Calculated properties

1. amorphous InGaZnO4 of low density (5.53 g/cm³), In atom (bonded to 6 O; 3.47 Å from the defect) at interstitial H (charge +1; as a hydroxyl; nearest metals Ga at 2.4 Å, Ga at 2.6 Å, Zn at 2.6 Å, Zn at 2.9 Å and Ga at 3.0 Å): DFT-r2SCAN (remark: not checked against measurements; a learned potential made the glass; without the cell's charged background, about 0.2 eV higher per unit of positive charge; with the core hole its sign may differ) initial-state chemical shift of the In 1s binding energy from its mean in the defect-free film -0.03 eV, defect-induced initial-state shift in the In 1s binding energy of the same atom 0.10 eV